First-principles data

crystal & space group & system & method & ⟨v$_{F}$⟩ [×10⁵ m/s] \\
\hline
CsHg2 & Imma & r2SCAN structure, axes a < b < c & DFT (PBEsol) & 4.68 \\